Q: What does DFT-r2SCAN give for rhombohedral KSc₂NbO₆ (No. 146)?
A: The absorption edge at α = 10 μm⁻¹ is 4.220 eV, the 589 nm reflectivity is 13.75 %, the real part of the complex refractive index at 589 nm is 2.179, the optical constant k at λ = 589 nm is 0.000, the real part of the complex refractive index at 193 nm is 2.280 and the optical constant k at λ = 193 nm is 1.234.

Q: What does DFT-PBEsol give for monoclinic YBiC₃N₆ (No. 8)?
A: The absorption edge at α = 10 μm⁻¹ is 2.523 eV, the 589 nm reflectivity is 24.84 %, the real part of the complex refractive index at 589 nm is 2.987, the optical constant k at λ = 589 nm is 0.001, the real part of the complex refractive index at 193 nm is 1.847 and the optical constant k at λ = 193 nm is 1.524.

Q: What does DFT-PBEsol give for Ga4P3As (I-42m) (on the lattice of Ga4P3Sb)?
A: The absorption edge at α = 10 μm⁻¹ is 2.080 eV, the 589 nm reflectivity is 42.05 %, the real part of the complex refractive index at 589 nm is 4.628, the optical constant k at λ = 589 nm is 0.520, the real part of the complex refractive index at 193 nm is 1.072 and the optical constant k at λ = 193 nm is 2.653.

Task: estimate the rev-vdW-DF2 result for SnO (Pca21) (+1.5% uniaxial strain along [100]).
Answer: absorption edge at α = 10 μm⁻¹ 2.683 eV, 589 nm reflectivity 26.51 %, real part of the complex refractive index at 589 nm 3.121, optical constant k at λ = 589 nm 0.062, real part of the complex refractive index at 193 nm 1.668 and optical constant k at λ = 193 nm 1.254
Experiment gives unstrained SnO (P4/nmm) a refractive index of 2.78 (at 589 nm).

Q: What does DD-RSH-CAM give for trigonal RbNiO₆I (No. 149) (under 3 GPa)?
A: The absorption edge at α = 10 μm⁻¹ is 4.948 eV, the 589 nm reflectivity is 10.47 %, the real part of the complex refractive index at 589 nm is 1.956, the optical constant k at λ = 589 nm is 0.000, the real part of the complex refractive index at 193 nm is 1.418 and the optical constant k at λ = 193 nm is 1.022.

Q: What does DD-r2SCANH give for HgN4H8Cl2 (C2/m)?
A: The absorption edge at α = 10 μm⁻¹ is 6.984 eV, the 589 nm reflectivity is 6.691 %, the real part of the complex refractive index at 589 nm is 1.698, the optical constant k at λ = 589 nm is 0.000, the real part of the complex refractive index at 193 nm is 2.027 and the optical constant k at λ = 193 nm is 0.038.

Q: What does M06-SX give for InGaSe2 (P42/m)?
A: The absorption edge at α = 10 μm⁻¹ is 2.823 eV, the 589 nm reflectivity is 19.05 %, the real part of the complex refractive index at 589 nm is 2.549, the optical constant k at λ = 589 nm is 0.000, the real part of the complex refractive index at 193 nm is 1.887 and the optical constant k at λ = 193 nm is 1.560.

Task: estimate the DFT-r2SCAN result for tetragonal Rb₂TlCl₅ (No. 107).
Answer: absorption edge at α = 10 μm⁻¹ 3.159 eV, 589 nm reflectivity 8.921 %, real part of the complex refractive index at 589 nm 1.852, optical constant k at λ = 589 nm 0.000, real part of the complex refractive index at 193 nm 1.739 and optical constant k at λ = 193 nm 0.058